Q: What does MACE-MPA-0 (machine-learned potential) give for a neutral interstitial H atom (H_i) in AgIn4AlSe8 (space group P-42m, No. 111) (28-site supercell, all Δμ = 0 relative to the elemental phases)?
A: The defect formation enthalpy ΔH_f is 0.04 eV.

Task: estimate the vdW-DF3-opt1 result for a neutral interstitial Li atom (Li_i) in SrTe2 (space group I4/mcm, No. 140) (48-atom simulation cell, Te-rich chemical potentials) (remark: doubtful: it includes the strain energy of another functional's geometry).
Answer: defect formation enthalpy ΔH_f -0.61 eV

Q: What does DFT-r2SCAN give for a neutral Zn vacancy (V_Zn) (next to 1 Al and 1 Zn) in Sr3Zn3Al (space group P-1, No. 2) (28-site supercell, all Δμ = 0 relative to the elemental phases)?
A: The defect formation enthalpy ΔH_f is 0.80 eV.

Q: What does vdW-DF3-opt1 give for a neutral interstitial H atom (H_i) in Cu3BiS4 (space group I-42m, No. 121) (32-site supercell, all Δμ = 0 relative to the elemental phases) (remark: doubtful: it includes the strain energy of another functional's geometry)?
A: The defect formation enthalpy ΔH_f is 0.13 eV.